- the gas-phase dissociative ionization e⁻ + Ir(CO)(PH3) → Ir(CO) + PH3⁺ + 2 e⁻: ωB97M-V//ωB97X-D3(BJ) (remark: not checked against measurements) thermochemical threshold energy at 0 K 11.62 eV